{"formula": "MnC2O6", "sg": "R-3", "case": "sheet, 2 layers", "xc": "r2SCAN+rVV10", "nearest-neighbor distance averaged over all atoms [Å]": 1.349, "vertical distance between the top and bottom atoms [Å]": 7.205, "average interlayer spacing [Å]": 5.025}
{"formula": "Sc3GeS2", "sg": "No. 164", "case": "cobalt-for-germanium substitution (Co(Ge)), 1 out of 4", "xc": "DFT-r2SCAN", "mean density of states in a window of roughly ±0.4 eV centred on EF [states/eV per atom]": 0.477}
{"formula": "SnPbGeBr6", "sg": "P312", "xc": "rev-vdW-DF2", "mean atomic volume [Å^3/atom]": 33.0}
{"formula": "HfAgCuIn(110) slab", "sg": "No. 216", "case": "13.8 Å thin film", "xc": "DFT-HSE06", "remark": "doubtful: the cells may differ in a second way, such as a distortion that only some of them made, so their differences needn't come from the stated change", "mean density of states in a window of roughly ±0.2 eV centred on EF [states/eV per atom]": 0.303}
{"formula": "ordered In0.5Al1.5O3", "sg": "No. 8", "xc": "DFT-PBEsol", "electron effective mass [m0]": 0.32}
{"formula": "zinc tungstate", "sg": "No. 14", "xc": "HISS", "remark": "doubtful: the cells may differ in a second way, such as a distortion that only some of them made, so their differences needn't come from the stated change", "calculated band gap [eV]": 2.74}
{"formula": "Li2TaO3", "sg": "No. 12", "case": "neutral missing lithium atom (v(Li)) (site 3 of 3), periodic cell with 36 atoms", "xc": "HSEsol", "calculated max. energy gap near EF [eV]": 2.839, "calculated HOMO-LUMO gap [eV]": 0.169, "total spin moment ms of the cell [μ_B]": 0.999, "maximum site-projected spin moment [μ_B]": 0.176}
{"formula": "CoTeBr", "sg": "No. 59", "case": "neutral missing bromine atom (v(Br)), periodic cell with 24 atoms", "xc": "rVV10", "mean outward displacement of first-shell atoms from the defect site [Å]": 0.124, "largest host-atom relaxation distance [Å]": 0.132}
{"formula": "ordered NiBr1.25Cl0.75", "sg": "No. 1", "xc": "SCAN+rVV10", "remark": "doubtful: it includes the strain energy of another functional's geometry", "mixing energy relative to NiCl2 and NiBr2 in the P21/c structure [meV/atom]": 2.934}
{"formula": "tetragonal scheelite bismuth vanadate", "case": "sulfur-for-oxygen substitution (S(O)), 3.12% S-doped", "xc": "GW (G0W0 from PBE)", "calculated max. energy gap near EF [eV]": 3.204, "calculated HOMO-LUMO gap [eV]": 3.204}
{"formula": "Mo4InGeC2(11-20) slab", "sg": "No. 187", "case": "7.8 Å thin film", "xc": "PET-OMat-S (machine-learned potential)", "E_surf [J/m2]": 2.00}
{"formula": "Hg3Zn3Se3STe2", "sg": "No. 8", "xc": "DFT-r2SCAN", "formation energy [eV atom⁻¹]": -0.45}
{"formula": "BaBi2O6(010) slab", "sg": "No. 70", "case": "8.1 Å thin film", "xc": "HSEsol", "IP [eV]": 7.56}
{"formula": "Ba2FeGe2O7", "sg": "No. 113", "xc": "DFT-PBEsol", "maximum site-projected spin moment [μ_B]": 3.324}
{"formula": "η-carbide-type Ti3Cu3O", "case": "silver-for-titanium substitution (Ag(Ti)), 1 out of 12", "xc": "DFT-HSE06", "substitution energy E_sub [eV]": 1.39}
{"formula": "Mo5Al3(001) slab", "sg": "No. 140", "case": "4.4 Å thin film", "xc": "DFT-HSE06", "work function [eV]": 4.12}